Computed values

r2SCAN with HSE06 band edges run on IrSn2 contact to CdTe(001) (remark: this method failed its lab check) finished: electron injection barrier = 0.49 eV, hole injection barrier = 0.75 eV
r2SCAN with HSE06 band edges run on V2C on H-terminated diamond(111) (remark: this method failed its lab check) finished: electron injection barrier = 4.13 eV, hole injection barrier = 1.16 eV
r2SCAN+rVV10 with HSE06 band edges run on AlB2(10-11) (P6/mmm)/BaPbO3(001) (Imma) (remark: this method failed a lab check: a barrier's change between two metals on one substrate) finished: electron injection barrier = -1.41 eV, hole injection barrier = 1.93 eV
r2SCAN with HSE06 band edges run on Ir contact to AlSb(001) (remark: this method failed a lab check: a barrier's change between two contacts on one III–V crystal; this method failed a lab check: a barrier's change between two nitrides or other such compounds on Si or Ge) finished: electron injection barrier = 1.22 eV, hole injection barrier = 0.35 eV
r2SCAN+rVV10 with HSE06 band edges run on PdCoO2(01-12) (R-3m)/Zn2SnO4(100) (Imma) [spinel (110)] (remark: this method failed a lab check: a barrier's change between two metals on one substrate) finished: electron injection barrier = 0.49 eV, hole injection barrier = 2.32 eV
r2SCAN+rVV10 with HSE06 band edges run on NdSe(100) (Fm-3m)/InN(11-20) (P6_3mc) (remark: this method failed a lab check: a barrier's change between two metals on one substrate; 4f levels left out) finished: electron injection barrier = -1.16 eV, hole injection barrier = 1.85 eV
r2SCAN+rVV10 with HSE06 band edges run on MnIr(110) (P4/mmm)/LaN(100) (Fm-3m) (remark: this method failed a lab check: a barrier's change between two metals on one substrate) finished: electron injection barrier = -0.24 eV, hole injection barrier = 0.88 eV
r2SCAN with HSE06 band edges run on WGe2 on AlAs(001) (remark: this method failed a lab check: a barrier's change between two contacts on one III–V crystal; this method failed a lab check: a barrier's change between two nitrides or other such compounds on Si or Ge) finished: electron injection barrier = 0.94 eV, hole injection barrier = 1.06 eV
r2SCAN with HSE06 band edges run on Pt on AlGaN2(10-10) (remark: this method failed its lab check) finished: electron injection barrier = 2.28 eV, hole injection barrier = 1.91 eV
r2SCAN with HSE06 band edges run on ScPd2Ga contact to Ga2AsSb(001) (remark: this method failed its lab check) finished: electron injection barrier = -0.07 eV, hole injection barrier = 0.48 eV
r2SCAN+rVV10 with HSE06 band edges run on Pnma PdSi(011) on Pna21 BeSiN2(100) (remark: this method failed a lab check: a barrier's change between two metals on one substrate) finished: electron injection barrier = 3.49 eV, hole injection barrier = 3.01 eV
r2SCAN+rVV10 with HSE06 band edges run on Fd-3m ZrW2(110) on Cc Cu2GeS3(010) (remark: this method failed a lab check: a barrier's change between two metals on one substrate) finished: electron injection barrier = 0.24 eV, hole injection barrier = 0.99 eV